{"formula": "P substituting for Ni at the Σ5 (210)[001] symmetric tilt grain boundary in CsCl-type NiAl", "case": "2.73 solute atoms per nm²", "xc": "DFT (r2SCAN)", "d_min(P-Ni) [Å]": 2.19, "d_min(P-Al) [Å]": 2.46, "P solute Bader net charge [e]": -1.65, "additional expansion perpendicular to the boundary plane vs. the clean boundary [Å]": 0.09}